Computed values

Compound & Space group & Method & E$_f$ [eV per atom] \\
\hline
FeMnO$_3$ & Cc, No. 9 & DFT (r2SCAN) & -1.86 \\